First-principles data

Compound  Space group  Case  Method  Result
CaZn₃Ga  I4mm  -  r2SCAN  formation energy -0.3 eV/atom
Cu2CdSiSe4  I-42m  -  r2SCAN+rVV10  density 5.49 g/cm^3; energy above the convex hull of competing phases -1 meV per atom; atomization energy per atom 3.60 eV/atom
6H-perovskite Ba₃ZnIr₂O₉(101̄1) slab  -  slab: large  RPBE  adsorption energy of atomic oxygen at the GGA-RPBE level 1.371 eV
Ti2Ga5  P4/mbm  (110) surface  r2SCAN  surface energy γ 1.5 J/m^2
beryllium diphosphide  C2/c  start: r²SCAN  G₀W₀@r2SCAN  min. Eg^dir (G0W0, r2SCAN start) 1.90 eV; difference between the direct and fundamental band gaps (G0W0 from r2SCAN) 0.11 eV
Zn₃BeSe₄  P4̄3m  -  HSE06  computed smallest direct band-gap energy Eg,dir 2.93 eV; computed band gap with SOC 2.79 eV; density 5.03 g/cm^3; energy above the convex hull of competing phases 21 meV per atom
NaGdSe₂  R3̄m  -  HSE06  computed VBM–CBM gap 2.7 eV
MnCo₆Al₅  P3̄m1  -  r2SCAN  formation energy -0.5 eV/atom
Ag₂SnTe₃(001) slab  Cc  -  r2SCAN  surface energy γ 0.3 J/m^2
defect chalcopyrite zinc aluminum telluride  -  -  HSE06  valence-band Nv*K* at the HSE06 level 1.4; smallest eigenvalue of the HSE06 hole effective mass tensor 0.65 m_0; maximum effective mass of holes over all directions with the HSE06 hybrid functional 0.68 m_0; HSE06 minimum direct VB1–VB2 splitting near the VBM 0.02 eV; assured p-type complexity factor at the HSE06 level 1.4; assured hole density-of-states effective mass (HSE06) 0.83 m_0
SmFeCo  Imma  -  r2SCAN  density 8.86 g/cm^3; total DOS at the Fermi energy 0.59 per eV per atom
CaRhIn4  Pmma  -  r2SCAN  V/N 23 Å³ per atom